Simulation summary

We ran DFT-r2SCAN on Rb2BiPb3 (R-3m) and found that its density is 7.479 g/cm³, its mean nearest-neighbour distance is 3.568 Å, its unit-cell parameter a is 6.727 Å, its c-axis length is 17.02 Å and its Rb-site bond length averaged over the 16 nearest neighbours is 4.032 Å.